TaPb₂ (Fddd)
functional: DFT (PBEsol)
average DOS within approximately ±0.4 eV of the Fermi level: 0.535 states/eV per atom